DFT results

crystal & space group & system & method & remark & result \\
\hline
Zn2SnO4 & P4122 & Ta on Zn's site, on the 4a site with 6 O neighbours at a mean 2.13 Å & DFT-HSE06 & a lower state may be missing & emission FWHM at 300 K for hole capture in charge state +2 0.61 eV \\
ordered AlSb$_{0.125}$As$_{0.875}$ & F-43m, No. 216 & $\mathrm{Co_{Al}}$ center, ordered alloy, 16e site, first shell of 3 As and 1 Sb atoms, mean neighbour distance 2.49 Å & DFT-HSE06 & this method missed its lab check on levels & PL FWHM (300 K, electron capture, initial charge 0) 0.21 eV \\
silicon carbodiimide nitride (Si$_2$CN$_4$) & Aea2, No. 41 & $\mathrm{Ru_{C}}$ center & DFT-HSE06 & - & PL FWHM (300 K, electron capture, initial charge 0) 0.74 eV \\
CuAu-ordered Ga$_{0.5}$Al$_{0.5}$As & - & $\mathrm{K_{Al}}$ center, ordered alloy & DFT-HSE06 & - & PL FWHM (300 K, electron capture, initial charge -1) 0.34 eV \\
wurtzite ZnO & P63mc & Ru on Zn's site & DFT-HSE06 & - & emission FWHM at 300 K for hole capture in charge state +1 0.68 eV \\
ZnTe & F-43m & Nb on Zn's site & DFT-HSE06 & - & emission FWHM at 300 K for hole capture in charge state 0 0.29 eV \\
HfSiO4 & I41/amd & Ag on Si's site & DD-RSH-CAM & - & PL FWHM (300 K, electron capture, initial charge -1) 0.72 eV \\
ordered Hf$_{0.5}$Zr$_{0.5}$O$_2$ & Cmmm, No. 65 & $\mathrm{Pt_{Zr}}$ center & DFT-HSE06 & a charge may not be stable & emission FWHM at 300 K for hole capture in charge state -1 0.82 eV \\
zinc-blende ZnS & - & $\mathrm{Pb_{Zn}}$ center & DD-RSH-CAM & - & PL FWHM (300 K, electron capture, initial charge +1) 0.41 eV \\
Mg3CdTe4 & P-43m & Rh on Mg's site, an ordered alloy & DFT-HSE06 & - & emission FWHM at 300 K for hole capture in charge state -1 0.31 eV \\
Al$_7$BN$_8$ & Cm, No. 8 & $\mathrm{Ru_{Al}}$ center, ordered-alloy cell, site 4b, N coordination number 4, mean interatomic distance to these N atoms 1.90 Å & DD-RSH-CAM & - & PL FWHM (300 K, electron capture, initial charge +1) 0.70 eV \\
ordered In$_{0.25}$Al$_{0.75}$As & P-43m, No. 215 & $\mathrm{Pb_{Al}}$ center, ordered alloy & DD-RSH-CAM & this method missed its lab check on levels & emission FWHM at 300 K for hole capture in charge state 0 0.26 eV \\